## gallium oxide (01-12) (R-3c) with a nickel monosilicide (001) (Pnma) overlayer
r2SCAN+rVV10 with HSE06 band edges results
remark: this method failed a lab check: a barrier's change between two metals on one substrate
Φ_Bn: 0.896 eV
Φ_Bp: 3.74 eV

## holmium/beryllium telluride (001)
r2SCAN with HSE06 band edges results
remark: this method failed a lab check: a barrier's change between two contacts on one III–V crystal; this method failed a lab check: a barrier's change between two nitrides or other such compounds on Si or Ge; 4f levels left out
Φ_Bn: 0.896 eV
Φ_Bp: 1.51 eV

## monolayer WSSe (S side down) on Ru(0001)
r2SCAN+rVV10 with HSE06 band edges results
remark: this method failed a lab check: a barrier's change between two contacts, against spectra
Φ_Bn: 0.675 eV
Φ_Bp: 1.25 eV

## amorphous Mg2Nb2O7 on 4H-SiC
r2SCAN with hybrid band edges results
remark: a learned potential made the glass; this method failed a lab check: barrier for electrons
electron injection barrier: -0.0380 eV

## dinickel silicide/gallium phosphide (110)
r2SCAN with HSE06 band edges results
remark: this method failed a lab check: a barrier's change between two contacts on one III–V crystal; this method failed a lab check: a barrier's change between two nitrides or other such compounds on Si or Ge
Φ_Bn: 1.17 eV
Φ_Bp: 1.06 eV

## Pm-3n W(100) on P-421m AgYTe2(001)
r2SCAN+rVV10 with HSE06 band edges results
remark: this method failed a lab check: a barrier's change between two metals on one substrate
Φ_Bn: 0.541 eV
Φ_Bp: 0.896 eV

## tricalcium tungstate (001) (P21/c) with a Co2MnGe(100) (Fm-3m) overlayer
r2SCAN+rVV10 with HSE06 band edges results
remark: this method failed a lab check: a barrier's change between two metals on one substrate
Φ_Bn: 0.314 eV
Φ_Bp: 4.31 eV

## NaInSe2(10-14) (R-3m) with a niobium(110) (Im-3m) overlayer
r2SCAN+rVV10 with HSE06 band edges results
remark: this method failed a lab check: a barrier's change between two metals on one substrate
Φ_Bn: -0.0746 eV
Φ_Bp: 1.86 eV